PBEsol run on Ta₂PdS₆, W_Ta in a sheet, doped with 16.7% tungsten finished: WF = 5.35 eV
rigid-ion Morse (force field) run on BaSrZrTiO₆ (I4̄, No. 82) (remark: doubtful) finished: cell volume per atom = 13.4 Å³/atom
PBE run on LaLuO₃ (P3m1, No. 156), (112̄0) surface, film 3.8 angstroms in thickness finished: electron affinity (EA) = 1.65 eV
PBEsol run on Fe₄Ni, (100)-oriented film, ~12 Å slab cut parallel to the {211} planes of the cubic parent structure finished: calculated energy gap = 0.00 eV
PET-OMat-S (machine-learned potential) run on In₂Ga₄P₃As₃ (Cm, No. 8) finished: incompressibility = 61 GPa
PBE run on CdS, (112̄0)-oriented film, roughly 8 Å in thickness, outermost S sites occupied by Te finished: electron affinity (EA) = 3.56 eV
PBE run on rutile VO₂ (P4₂/mnm, No. 136), (100) surface, film 4.5 angstroms in thickness finished: WF = 5.08 eV; vs experiment: VO2 (P21/c): work function 4.81 eV
PBE run on MoPt2-type VNi₂, (001) surface, film 11.3 angstroms in thickness (remark: doubtful: it includes the strain energy of another functional's geometry) finished: surface energy σ = 2.95 J m⁻²